free-standing (010) slab of polar orthorhombic (Pca21) HfO2 with 8 cation layers, clean slab with relaxed in-plane lattice vectors, areas from the initial (as-cut) cell, polar axis along [001] by one-shot HSE06 on r²SCAN+rVV10 orbitals and geometries (remark: not checked against measurements; the k-mesh can miss a band edge) → electron affinity measured from the bulk E_C to the mean of the two surface vacuum levels 2.36 eV
freestanding (001)-oriented nonpolar Pbcn ZrO2 thin film with a thickness of 5 cation layers, Miller indices referred to a 5.0 × 5.6 × 5.2 Å cell, clean surface by one-shot HSE06 on r²SCAN+rVV10 orbitals and geometries (remark: not checked against measurements; the Pbcn crystal isn't quite a minimum; the k-mesh can miss a band edge) → electron affinity E_ea of the termination with the higher vacuum energy, using the bulk conduction band edge 2.59 eV, bulk-referenced electron affinity (lower-vacuum-level side) 1.43 eV